Simulation summary

Pd5ZnSe (P4/mmm), r2SCAN structure by HSE06 → product of bulk resistivity and electron mean free path for current along a, with constant mean free path 37.2 ×10⁻¹⁶ Ω m², c-axis ρ₀λ figure of merit in the constant-mean-free-path approximation 23.5 ×10⁻¹⁶ Ω m², product of bulk resistivity and electron mean free path ρ0λ (constant λ, conductivity averaged over directions) 31.2 ×10⁻¹⁶ Ω m²
HfO2 (Pca21), tungsten incorporated on the hafnium sublattice by DD-RSH-CAM → ZPL energy for electron capture by the +2 charge state 3.57 eV, lattice relaxation energy for electron capture by the +2 charge state 0.98 eV, mean phonon energy ħω for electron capture at q = +2 82 meV, lower bound on the Huang–Rhys factor S for electron capture in charge state +2 12.0, classical nonradiative multiphonon (NMP) barrier for electron capture in charge state +2 1.71 eV, Eem (radiative e⁻ capture, initial charge +2) 2.59 eV
SiGe:Ga (F-43m, [Ga] = 1.5×10²¹ cm⁻³, 6.25% of the Ge sublattice), ordered alloy supercell, periodic charge-neutral doping, pristine r2SCAN lattice constants, SOC not included by TASK on r2SCAN geometries (remark: the same calculation in HSE06 missed its lab check) → optical mass m_opt of the pristine host in the rigid-band approximation (RBA) at equivalent hole doping 0.321 m_e, unscreened plasma frequency ħω_p (rigid-band model of the undoped host, same hole density) 2.51 eV
cyclic CH2CH2CH2CH2CH adsorbed on Al-terminated RuAl(100) by rev-vdW-DF2 (remark: this method missed its lab check) → formation energy relative to CH4(g) and H2(g) 3.27 eV
adatom of S on free-standing monolayer MoS2 (2H) under 2% biaxial compression by r2SCAN+rVV10 (remark: not checked against measurements) → charge-neutral formation energy, α-S reference 1.06 eV, ΔEf, neutral charge state, Mo-rich conditions 2.43 eV, ΔEf, neutral charge state, S-rich conditions 1.06 eV
amorphous gallium zinc oxide with an atomic Ga:Zn ratio of 2:1, O atom (bonded to 3 Ga; 2.69 Å from the defect) at an O vacancy (charge +2; the missing O was bonded to 2 Ga and 1 Zn; nearest metals Zn at 2.6 Å, Ga at 2.9 Å, Ga at 3.0 Å, Ga at 3.1 Å and Ga at 3.2 Å) by HSE06 on r2SCAN geometries (remark: such values missed their lab check; a learned potential made the glass) → electric quadrupole coupling constant C_Q of the O-17 nucleus 5.80 MHz
gaseous Hf(CH2Ph)Cl3, name: (benzyl)trichlorohafnium by ωB97M-V//ωB97X-D3(BJ) (remark: not checked against measurements) → first vertical ionization energy 8.59 eV, IE_ad (rearranged cation structure) 7.60 eV, vertical electron affinity 0.57 eV, adiabatic electron affinity (anion optimises to a rearranged structure) 1.02 eV, anion vertical detachment energy (after anion rearrangement) 1.66 eV
Au adatom on freestanding monolayer 1T-ZrS2 by r2SCAN+rVV10 → equilibrium charge state at midgap 1 e
Ru(0001)-(2×2) with 0.25 ML of O in hcp sites, Cl atom (bonded to Al, and to Ru of the surface) of intact adsorbed AlCl3, adsorbate coverage of 0.99 per nm² by PBEsol ΔSCF on r2SCAN+rVV10 geometries (remark: its lab check passed, but had no case like this) → Cl 2p3/2 core-level binding energy relative to EF (calibrated against one experimental peak) 198.80 eV
β-Si3N4(0001) surface terminated with 6.0 NH2 and 6.0 NH per nm², band of the symmetric N-H stretch of weakly hydrogen-bonded NH2 bonded to Si (4 modes per cell) at the reacting site after the step N-H* + MoF6 → N-MoF5* + HF, supercell cross-section 1.5 nm² by PBEsol (remark: not checked against measurements; the product may have lower forms; rough, from few k-points) → in-plane infrared intensity Ix + Iy per cell 320 km/mol
polar orthorhombic (Pca21) HfO2 with Ti on 25% of the cation sites, stress-free, one quasi-random Hf24Ti8O64 cell, uniform polarization reversal through the tetragonal structure by PBEsol (remark: not checked against measurements; the tetragonal structure is no minimum here, so the path may pass by others) → polarization switching barrier 50.2 meV per formula unit, energy offset of the reversed-polarization state from the starting state, without dopant migration -7.1 meV per formula unit, spontaneous polarisation along c, taken as half the switched charge 54.5 μC/cm²
the third transition state in the aqueous cleavage of the Si-N bond of SiH(NH2)2-NHSiH3 (a cluster model of hydrogen-rich nitride or polysilazane) by HF, 3 further explicit waters, etchant at 1 mol/L, associative path; at this point: Si-O forms and H transfer by B3LYP-D4/C-PCM → r(Si–N_leaving) 1.730 Å, unsigned wavenumber of the imaginary mode 70 cm-1, bond-forming Si–O distance 2.908 Å, bond angle between the attacking and departing groups 173 °